Computed values

Si(100)-(2×1) with H-Si-Si-H surface dimers (one H per dimer atom), reaction Si-H* + AcOH → Si-OAc* + H2 (AcOH = acetic acid), in-plane cell area 1.18 nm², pressure of the gas 10 Pa by transition-state theory on optB88-vdW//r2SCAN+rVV10 (remark: not checked against measurements) → log10[k_des(product) (s⁻¹)] at 250 °C 12.6
InGaZnO4 with an amorphous structure, O atom (bonded to 1 In, 1 Ga and 2 Zn; 2.90 Å from the defect) (the lower in coupling of 2 such) at interstitial H (charge -1; as H on metal; nearest metals Zn at 1.7 Å, Zn at 1.7 Å, Zn at 2.6 Å, Zn at 2.8 Å and Zn at 3.3 Å) by DFT (r2SCAN) (remark: such values missed their lab check; a learned potential made the glass; usually not the lowest form at this charge; includes a lasting rearrangement of the glass) → oxygen-17 quadrupolar coupling C_Q -2.39 MHz, quadrupole asymmetry parameter η 0.86
amorphous SiO2 with a free OH coverage of 1.4 per nm², ligand transfer O* + Htfac → O-H* + tfac* (tfac = trifluoroacetylacetonate), which hands tfac to a top Si atom (originally bonded to 4 O), A = 1.45 nm² per surface cell by RPBE//r2SCAN+rVV10 (remark: not checked against measurements; one patch of a glass that a learned potential made; the site is in a strained three-membered ring; the surface is metastable, as it has a lower form) → E_ads before reaction (negative = bound) 0.19 eV, reaction energy (from the separated reactants to the product, in the surface's lowest form found) -0.15 eV
bare tungsten(110), full inhibitor layer of butyltrihydroxysilane (bound by Si(nBu)(OH)3 → SiC4H11O3* + ½ H2), A = 1.48 nm², θ = 5.4 molecules nm⁻² by r2SCAN+rVV10 (remark: its electronic state is in doubt; some protons have moved) → fraction of the surface shadowed by the molecules' van der Waals spheres 1, maximum pinhole diameter 0.0 angstrom, average layer height above the surface, taken at the molecules' uppermost atoms 8.9 angstrom